{"formula": "fluorinated α-Al2O3(0001) with 15.3 F/nm²", "case": "ligand transfer F* + B(CH3)3 → CH3* + BF(CH3)2, which hands CH3 to a top Al atom (originally bonded to 3 O and 3 F), 1.37 nm² cell", "xc": "HSE06-D3(BJ)//r2SCAN+rVV10", "remark": "r2SCAN+rVV10 missed its lab check on barriers; a surface atom is also pulled from its site", "activation energy from the adsorbed state [eV]": 2.92, "apparent activation barrier relative to the separated reactants [eV]": 2.56, "Ea,rev (from the adsorbed products) [eV]": 0.56}
{"formula": "interstitial O near the interface of amorphous Al2O3 on amorphous In3GaZn2O8", "case": "2.8 Å into the amorphous In3GaZn2O8 from interface 1, bonded to 1 In + 1 O + 1 Zn at charge +2, bonded to 1 Al + 2 In + 1 Zn at charge -2", "xc": "DFT-HSE06", "remark": "one site in one model; the glass itself may hold the carrier; not converged with the cell's size; this method missed its lab check; includes rebonding", "ΔQ (+2/+1) [amu^½ Å]": 12.3}
{"formula": "an extra Sr atom in amorphous sp²-bonded BN", "case": "charge +2, Fermi level at mid-gap, mean over cells' lowest sites", "xc": "DFT-r2SCAN", "remark": "not checked against measurements; the glass is a bond-switching model; the glass settled further in some cells", "dissolution energy relative to bulk Sr [eV]": -2.46, "insertion energy relative to an isolated Sr atom [eV]": -4.29}
{"formula": "RuF4 on Al/Ru-terminated RuAl(110)", "xc": "detailed balance with unit sticking on r2SCAN+rVV10//rev-vdW-DF2", "remark": "the same calculation in rev-vdW-DF2 missed its lab check on binding energies; the energy of spin polarization is rev-vdW-DF2's; some starts fell apart, so it may be short-lived; the slab's lower magnetic state isn't used", "log10(k_des/s⁻¹) at 200 °C": -34.9, "log10(k_des/s⁻¹) at 300 °C": -25.5, "log10(k_des/s⁻¹) at 400 °C": -19.0}
{"formula": "W2C", "sg": "P-31m, #162", "case": "N interstitial migration, at rest N takes a site of C and pushes that atom out, in the fastest direction, within the (001) plane", "xc": "RPBE + harmonic transition-state theory on rescaled r2SCAN geometries and vibrations", "remark": "not checked against measurements; the lowest interstitial has a host atom off its site, which may take a high barrier to reach; in the undisturbed crystal it would dissolve less, bind to vacancies more strongly and perhaps move faster; one saddle of the network is mostly a move of host atoms, with an assumed prefactor; most of the impurity would be trapped at vacancies, so a measured diffusivity would be lower; reaching this path from the most stable site may cost more", "log₁₀[D(100 °C)/(m² s⁻¹)]": -20.4, "log₁₀[D(400 °C)/(m² s⁻¹)]": -14.5, "log₁₀[D(800 °C)/(m² s⁻¹)]": -11.9, "apparent activation energy of the diffusion coefficient at 400 °C [eV]": 0.96, "log₁₀ of the diffusivity prefactor in m²/s at 400 °C": -7.4}
{"formula": "WN", "sg": "Pm-3m, #221", "case": "C interstitial migration, on the way C takes a site of N and pushes that atom out", "xc": "PBEsol on rescaled r2SCAN geometries", "remark": "not checked against measurements; a lower path may have been missed; reaching this path from the most stable site may cost more", "activation barrier for 3D migration neglecting zero-point vibrational energy [eV]": 5.54, "3D diffusion barrier with r2SCAN zero-point correction [eV]": 5.53}
{"formula": "H interstitial near the o-HfO2(100)/a-SiO2 interface", "case": "4.0 Å into the orthorhombic HfO2 from interface 2, bonded to 1 O at charge +1, bonded to 3 Hf at charge -2", "xc": "HISS", "remark": "one site in one model; the same calculation in HSE06 missed its lab check", "Fermi energy, from the orthorhombic HfO2 VBM, at which charge states +1 and -1 are equally stable [eV]": 4.44}
{"formula": "amorphous In-Ga mixed oxide with a molar In-to-Ga ratio of 2:1", "case": "O atom (bonded to 3 In and 1 Ga; 3.79 Å from the defect) (the lower in shift of 2 such) at interstitial H (charge +1; as a hydroxyl; nearest metals In at 2.5 Å, In at 2.6 Å, In at 2.8 Å, Ga at 2.8 Å and In at 3.1 Å)", "xc": "DFT-r2SCAN", "remark": "not checked against measurements; a learned potential made the glass; without the cell's charged background, about 0.2 eV higher per unit of positive charge; with the core hole its sign may differ", "initial-state O 1s binding energy relative to the average for oxygen in the defect-free film [eV]": -0.63, "O 1s binding energy shift in the initial-state approximation, relative to the same atom without the defect [eV]": 0.11}
{"formula": "product complex of the gas-phase abstraction Rh(EtCp)(CO)2 + O → Rh(cyclo[C(CH2CH2)CHCHCHCH])(CO)2 + OH", "case": "triplet", "xc": "r2SCAN-D4//ωB97X-D3(BJ)", "remark": "not checked against measurements", "H(298 K) − ΣH(free reactants, 298 K) [kJ mol⁻¹]": -111.9}
{"formula": "4H-SiC", "case": "complex of an As atom occupying a Si lattice site and a F atom occupying a C lattice site, 4H polytype, charge +1, spin 1/2, on the hexagonal site of Si and the quasi-cubic site of C, about C1 symmetry, nucleus: F with 2 Si at 1.77 Å, part of the defect, 2.59 Å from the atom with the most spin", "xc": "PBEsol on HSE06 geometries", "remark": "in a test radical the isotropic part was over 25% off the all-electron value", "isotropic ¹⁹F hyperfine coupling constant [MHz]": 392, "anisotropic ¹⁹F hyperfine constant b (A∥ = a + 2b) [MHz]": 30.0}
{"formula": "clean monoclinic HfO2(-111) slab", "case": "N atom (bonded to H and 2 C, and to Hf of the surface) of intact adsorbed HNMe2, coverage 0.76 per nm²", "xc": "r2SCAN ΔSCF on r2SCAN+rVV10 geometries", "remark": "its lab check passed, but had no case like this", "EB(N 1s) (adsorbate-free surface E_vac = 0, calibrated to one experimental line) [eV]": 405.26}
{"formula": "amorphous In-Ga-Zn oxide (In:Ga:Zn = 1:4:1)", "case": "Ga atom (with a share of the trapped electrons; neighbours O at 1.90, 1.91 and 1.97 Å; nearest metal In at 2.93 Å; 3.04 Å from the defect) at interstitial H (charge -1; as a hydroxyl; nearest metals Ga at 2.4 Å, In at 2.7 Å, Ga at 3.0 Å, Ga at 3.3 Å and Ga at 3.4 Å)", "xc": "DFT-r2SCAN", "remark": "a learned potential made the glass; metals trap two of the electrons, and in HSE06 such forms are almost never as stable as charge +1; includes a lasting rearrangement of the glass", "defect-induced increase in the s-electron population of the atom's sphere": 0.06}
{"formula": "adsorbed 2-propanol on a bare Cu(100) surface", "case": "coverage 0.99 per nm², intact", "xc": "r2SCAN+rVV10", "Q_Bader(adsorbate), net [e]": 0.00, "work function shift upon adsorption [eV]": -1.06}
{"formula": "thermal ALD of Al3Sc on Al/Sc-terminated Al3Sc(111) from Sc(acac)3, then Al(CH3)3", "case": "doses: 10 Pa for 2 s then 100 Pa for 10 s, with 5 s purges, acac: acetylacetonate", "xc": "a mean-field microkinetic model on rev-vdW-DF2 (worse than guessing on published processes)", "remark": "this model missed its lab check; the model has no sink for the precursor's carbon, so any that stays limits growth; the cycles deposit an excess of the co-reactant's metal, with solid C favoured; the co-reactant alone keeps depositing its own metal; not yet steady", "net Al gain per ALD cycle at a substrate temperature of 400 °C [atoms/nm²]": 1.9}
{"formula": "reaction Ru(acac)2(CO)2* → Ru(acac)(CO)2* + acac* on Ru(10-15) precovered with 5.9 Si per nm²", "case": "1.69 nm² cell, acac: acetylacetonate", "xc": "rev-vdW-DF2", "remark": "this method missed its lab check on clean surfaces' barriers; the clean surface was searched harder than the layer; DFT didn't follow the whole path; the clean surface's value is doubtful; it binds differently on the clean surface", "transition-state destabilisation relative to the clean surface, both energies referenced to the gas (positive = less stable) [eV]": 2.23}
{"formula": "HfZrO4", "sg": "Pc", "case": "Mg on Hf's site next to W on Hf's site, polar orthorhombic phase, Hf and Zr in alternate (001) planes, charge -2, spin 1, about C1 symmetry, nucleus: Zr with 7 O at 2.07 to 2.31 Å, 3.4 Å from the atom with the most spin", "xc": "DFT-HSE06", "remark": "hardly checked against measurements for such a metal; the isotropic part lacks core polarization", "⁹¹Zr anisotropic hyperfine coupling constant b (A∥ = a + 2b) [MHz]": -0.50}
{"formula": "alpha-GaN", "case": "complex of a Sc atom occupying a Ga lattice site and a Si atom occupying a Ga lattice site, charge +1, C1 symmetry, local vibrational mode: the highest of 7, mainly a stretch of N-Si", "xc": "PBEsol at r2SCAN's lattice", "harmonic vibrational frequency [cm^-1]": 791}
{"formula": "diamond-cubic Ge", "sg": "Fd-3m", "case": "As on Ge's site next to Ga on Ge's site, in its lowest form at each charge", "xc": "DFT-HSE06", "defect relaxation volume for q = 0 [Å^3]": 1.5, "biaxial strain coefficient of the formation energy, (001) plane, tensile strain positive, charge state q = 0 [meV/%]": -9, "strain derivative of the defect formation energy for uniaxial stress along [110] (tensile strain positive), charge state 0, minimum over defect orientations [meV/%]": -5, "strain derivative of the defect formation energy for uniaxial stress along [110] (tensile strain positive), charge state 0, maximum over defect orientations [meV/%]": -4}
{"formula": "COOH adsorbed on Mo(321) precovered with 7.2 Cl per nm²", "case": "1.11 nm² cell", "xc": "optB88-vdW//rev-vdW-DF2", "remark": "the same calculation in rev-vdW-DF2 missed its lab check on clean surfaces", "formation energy w.r.t. H2O(g) + CH4(g) + H2(g) [eV]": 0.93, "adsorption energy relative to that on the clean surface (positive = destabilized) [eV]": 0.62}
{"formula": "the gas-phase protolysis Ga(CH3)2Cl + HCl → Ga(CH3)Cl2 + CH4", "xc": "transition-state theory with Eckart tunneling on PW6B95-D3(BJ)//ωB97X-D3(BJ)", "remark": "the same calculation in ωB97M-V missed its lab check on rates", "base-10 logarithm of the limiting high-pressure rate constant k∞ in cm³ molecule⁻¹ s⁻¹ at 100 °C": -18.6, "base-10 logarithm of the limiting high-pressure rate constant k∞ in cm³ molecule⁻¹ s⁻¹ at 200 °C": -17.4, "base-10 logarithm of the limiting high-pressure rate constant k∞ in cm³ molecule⁻¹ s⁻¹ at 300 °C": -16.6, "base-10 logarithm of the limiting high-pressure rate constant k∞ in cm³ molecule⁻¹ s⁻¹ at 400 °C": -16.0}
{"formula": "Mn occupying an interfacial Si site in the coherent C54 TiSi2(001)/O-terminated α-quartz SiO2(0001) heterostructure", "case": "one solute atom per 0.59 nm², matched at 1:1 surface cells, rotated by 0.1°, SiO2 strained by -2.9% and -3.4%, with a the shortest axis and c the longest", "xc": "DFT-r2SCAN", "remark": "not checked against measurements; an idealized interface, with no sites tried inside the SiO2; may depend strongly on the coverage; the host has moments that may be an artifact; the conductor would break within itself first; the fracture surfaces are metastable; the bare oxygen-rich face may have a lower form", "free-surface segregation energy from a substitutional site in bulk TiSi2 (negative if bound), solute on the TiSi2 fracture surface [eV]": -1.39}
{"formula": "clean AlN(10-10) surface", "case": "C atom (in C6H16NSi; bonded to 3 H and C; C-C 1.53 Å) of reacted SiH3(NiPr2) (split into C6H16NSi (on Al and N) and H (on Al)), coverage 1.08 per nm²", "xc": "HSE06 ΔSCF on r2SCAN+rVV10 geometries", "remark": "not checked against measurements; other products may be lower", "C 1s binding energy shift relative to C bonded to 3 H and C in gas-phase SiH3(NiPr2) [eV]": -0.32}
{"formula": "B adsorbed on free-standing single-layer 2H-MoSe2", "xc": "DFT-HSE06", "remark": "the same atoms are lower as another defect; such sites, shapes and spins missed their lab check", "total spin moment, charge state +2 [Bohr magnetons]": 1, "nearest-neighbour B–Se distance in charge state +2 [Å]": 1.99, "height of the B atom above the outermost atomic plane (q = +2) [Å]": 0.42, "Bader charge of the B atom in charge state +2 [e]": 0.55, "total spin moment, charge state +1 [Bohr magnetons]": 0.0, "nearest-neighbour B–Se distance in charge state +1 [Å]": 1.98}
{"formula": "GaAl7N8", "sg": "Cm, #8", "case": "Cr interstitial, an ordered alloy", "xc": "DFT-r2SCAN", "remark": "a lower state may be missing", "number of unpaired electrons (q = -2)": 4}
{"formula": "rutile SnO2", "case": "vanadium atom occupying a Sn lattice site, charge 0, spin 1/2, about D2h symmetry, nucleus: O with 3 Sn at 2.05 to 2.07 Å, 3.8 Å from the atom with the most spin, mean of 4 alike", "xc": "DFT-HSE06", "¹⁷O A-tensor eigenvalue of smallest magnitude [MHz]": -2.18, "intermediate-magnitude principal value of the ¹⁷O hyperfine tensor [MHz]": -2.42, "¹⁷O principal hyperfine coupling constant (largest in magnitude) [MHz]": -3.84, "core-polarization contribution to the ¹⁷O isotropic hyperfine coupling constant [MHz]": 0.29}
{"formula": "bare InAs(110)", "case": "band of the umbrella of CH3 bonded to N (mixed with the antisymmetric deformation of CH3 bonded to Si; 2 modes per cell) at the reacting site after the step SiMe3(NMe2) → SiMe3* + NMe2*, 1.6 nm² cell", "xc": "r2SCAN+rVV10", "remark": "the product may have lower forms", "share of the assigned vibration in the band [%]": 78}
{"formula": "In2O3 in the amorphous state", "case": "In atom (bonded to 6 O at 2.08 to 2.39 Å), defect-free, quenched sample 5", "xc": "DFT-r2SCAN", "remark": "such values missed their lab check, which had only other elements; a learned potential made the glass", "¹¹⁵In quadrupolar coupling constant C_Q [MHz]": 104, "EFG asymmetry parameter η": 0.65}
{"formula": "wurtzite ZnO", "sg": "P63mc", "case": "N on O's site next to Si on Zn's site, in its lowest form at each charge", "xc": "DFT-HSE06", "remark": "not checked against measurements", "relaxation volume of the defect with charge +1, electron chemical potential at the VBM [Å^3]": -3.4, "V_rel (q = +1, EF = CBM) [Å^3]": -0.8, "biaxial strain coefficient of the formation energy ((001) plane, tensile strain positive) in charge state +1, Fermi energy at the valence-band maximum [meV/%]": 26, "minimum ∂E_form/∂ε over orientations, uniaxial tension along [100] with lateral relaxation, charge state +1, Fermi level at Ev [meV/%]": 7, "maximum strain derivative of the defect formation energy over orientations, uniaxial tension along [100], charge state +1, Fermi level at the VBM [meV/%]": 8}
{"formula": "O(ads) on the Si-terminated (011) face of PtSi", "case": "axes b < a < c, the most weakly bound atom of an adsorbed layer of 5.1 O atoms/nm² (4 per cell), with the others left on the surface, most stable site", "xc": "rev-vdW-DF2", "remark": "the layer reconstructs the surface, and other reconstructions may be lower", "wavenumber ν̃ of the lowest of three localised oxygen vibrations in a static lattice [cm^-1]": 249, "middle of the three vibrational frequencies of O (host atoms fixed) [cm^-1]": 514, "frozen-host frequency of the hardest of the three vibrational modes of the oxygen atom [cm^-1]": 628}
{"formula": "h-BN", "sg": "P6_3/mmc, #194", "case": "complex of a C atom occupying a B lattice site and a C atom occupying a N lattice site, at the measured lattice, charge -1, spin 1/2, about C2v symmetry, nucleus: B with 3 N at 1.44 to 1.46 Å, 4.35 Å from the atom with the most spin", "xc": "r2SCAN on HSE06 geometries", "remark": "in a test radical the isotropic part was over 25% off the all-electron value", "¹¹B isotropic HFCC [MHz]": 2.69, "¹¹B anisotropic hyperfine constant b (A∥ = a + 2b) [MHz]": 0.94}
{"formula": "alpha-quartz SiO2", "sg": "P3_221, #154", "case": "complex of a C atom occupying an O lattice site and a Li interstitial, net spin 2 μB at charge +1 and 1 μB at charge 0, in a metastable form at charge +1", "xc": "DFT-r2SCAN", "remark": "the pair isn't bound at some charges; from an extrapolated curve; such values missed their lab check", "Franck–Condon shift dFC in charge state +1, from the geometry of charge state 0 [eV]": 1.00, "mean number of phonons emitted (Huang–Rhys factor) on relaxing in charge state +1 from the charge 0 geometry": 18}
{"formula": "surface reaction CH3OH* → CH3* + OH* on C54 TiSi2(131) (Si/Ti termination, a < b < c setting)", "xc": "rev-vdW-DF2", "C-O separation at the saddle point for the dissociating bond [Å]": 2.15, "magnitude of the imaginary frequency at the transition state in the rigid-slab approximation [cm^-1]": 392, "net atomic Bader charges summed over the adsorbate in the transition state [e]": -0.36, "ZPVE correction to the forward barrier height [eV]": -0.19}